DFT results

Experiment gives ZrAl3 (phase not stated) a work function of 3.31 eV (1400 K, approximate). We ran RPBE//rev-vdW-DF2 on a (112) slab of ZrAl3 (zirconium trialuminide) (I4/mmm, #139) (outer planes as cut: AlZr/Al2/AlZr/Al2 at depths of 0.0/0.7/1.3/2.0 Å, axes: 4.0 × 4.0 × 17.3 Å) (remark: not checked against measurements) and found that its vacuum work function is 3.89 eV. In the lab, TiN (Fm-3m) shows a work function of 3.74 eV. When a (201) slab of TiN (titanium(III) nitride) (Fm-3m, #225) (vicinal to (100), no surface reconstruction) is calculated with LDA on rescaled PBEsol geometries (remark: not checked against measurements), the vacuum work function is 3.32 eV. When the (5 4 -1) surface of Ta (elemental tantalum) (Im-3m, #229) (vicinal to (110), no surface reconstruction) is calculated with r2SCAN+rVV10 on rescaled PBEsol geometries (remark: not checked against measurements; run without spin, though a magnetic state lies lower), the vacuum work function is 4.52 eV. When Ir(111) with 25% of its top-layer atoms replaced by Co is calculated with DFT (PBEsol) (remark: the added element's arrangement is assumed), the vacuum work function is 5.50 eV.